Calculated properties

DFT (LDA) gives ordered Cd0.75Zn0.25Te (P3m1) a hole effective mass mh* harmonically averaged over directions of 0.165 m0. DFT (r2SCAN) predicts that CdZn2STeSe (C2) has a hole effective mass mh* harmonically averaged over directions of 0.296 m0. DFT (PBEsol) gives Ca3Ga2As4 (C2/c) a hole effective mass mh* harmonically averaged over directions of 0.182 m0, an arithmetic mean of the Voigt and Reuss shear moduli of 29.36 GPa, a polycrystalline Young's modulus (Hill) of 74.01 GPa, a Poisson's ratio (Hill) of 0.260 and a longitudinal sound speed in the polycrystalline material of 4.558 km s⁻¹. DFT (LDA) predicts that ordered Ga0.5Al0.5N (P3m1) has a hole effective mass mh* harmonically averaged over directions of 0.759 m0. DFT (LDA) gives NaAg2ScCl6 (R-3) (remark: doubtful) a hole effective mass mh* harmonically averaged over directions of 1.851 m0. DFT (r2SCAN) gives NaCu2Ag3Cl6 (C2) a hole effective mass mh* harmonically averaged over directions of 2.073 m0 and a highest zone-center phonon frequency of the computed cell of 239.3 cm⁻¹. HLE16 predicts that GaSiO3 (P-31m) has a hole effective mass mh* harmonically averaged over directions of 0.695 m0. DFT (PBEsol) gives CuBTe2 (I-42d) a hole effective mass mh* harmonically averaged over directions of 0.210 m0, an arithmetic mean of the Voigt and Reuss shear moduli of 44.83 GPa, a polycrystalline Young's modulus (Hill) of 113.2 GPa, an elastic tensor component C11 of 122.5 GPa and an elastic tensor component C12 of 57.23 GPa. DFT (LDA) gives BeZnIBr3 (P1) (remark: doubtful) a hole effective mass mh* harmonically averaged over directions of 2.203 m0. DFT (LDA) gives NaLaRuH6 (F-43m) a hole effective mass mh* harmonically averaged over directions of 2.858 m0. EV93 predicts that K4AuCl3 (Pm-3m) has a hole effective mass mh* harmonically averaged over directions of 3.202 m0. DFT (PBEsol) predicts that Bi3SbO8 (P-1) (remark: doubtful) has a hole effective mass mh* harmonically averaged over directions of 2.654 m0. DFT (PBEsol) gives SnGe2SiO8 (C2/m) a hole effective mass mh* harmonically averaged over directions of 1.365 m0, an arithmetic mean of the Voigt and Reuss shear moduli of 131.7 GPa, a polycrystalline Young's modulus (Hill) of 331.4 GPa, a Poisson's ratio (Hill) of 0.258 and a longitudinal sound speed in the polycrystalline material of 8.181 km s⁻¹. DFT (r2SCAN) gives Rb2AuH (R-3m) a hole effective mass mh* harmonically averaged over directions of 0.807 m0. WC predicts that BaCaAg4S4 (C2/m) has a hole effective mass mh* harmonically averaged over directions of 0.368 m0. WC gives Ca6SeS5 (P-62m) a hole effective mass mh* harmonically averaged over directions of 0.474 m0. DFT (PBEsol) gives MgZnCdO3 (P1) a hole effective mass mh* harmonically averaged over directions of 0.608 m0, an arithmetic mean of the Voigt and Reuss shear moduli of 31.87 GPa, a polycrystalline Young's modulus (Hill) of 87.89 GPa, a highest zone-center phonon frequency of the computed cell of 537.6 cm⁻¹, an E_mix (ref. MgZn2O3 and MgCd2O3, both Cc) of 6.133 meV per atom and a Poisson's ratio (Hill) of 0.379. GLLB-SC gives Mg3Cd3Se2Te4 (P3m1) a hole effective mass mh* harmonically averaged over directions of 0.372 m0. GAM gives Cs3RbO4 (C2) a hole effective mass mh* harmonically averaged over directions of 4.471 m0. DFT (PBEsol) predicts that B4PAsSb2 (I-42m) has a hole effective mass mh* harmonically averaged over directions of 0.236 m0, an arithmetic mean of the Voigt and Reuss shear moduli of 107.7 GPa, a polycrystalline Young's modulus (Hill) of 251.3 GPa, an elastic tensor component C11 of 235.3 GPa and an elastic tensor component C12 of 69.58 GPa. DFT (LDA) predicts that LuCoH6 (R-3m) has a hole effective mass mh* harmonically averaged over directions of 0.247 m0, an arithmetic mean of the Voigt and Reuss shear moduli of 63.48 GPa, a polycrystalline Young's modulus (Hill) of 157.4 GPa, an elastic tensor component C11 of 213.2 GPa and an elastic tensor component C12 of 56.88 GPa. v2-sregTM gives BeMg3S4 (Cm) a hole effective mass mh* harmonically averaged over directions of 0.730 m0. DFT (r2SCAN) gives CsAgH3 (I4/mmm) a hole effective mass mh* harmonically averaged over directions of 0.608 m0, an arithmetic mean of the Voigt and Reuss shear moduli of 7.58 GPa, a polycrystalline Young's modulus (Hill) of 19.12 GPa, an elastic tensor component C11 of 25.78 GPa and an elastic tensor component C12 of 1.93 GPa. DFT (LDA) gives Y2BiSbSe6 (Pm) (remark: doubtful) a hole effective mass mh* harmonically averaged over directions of 0.918 m0.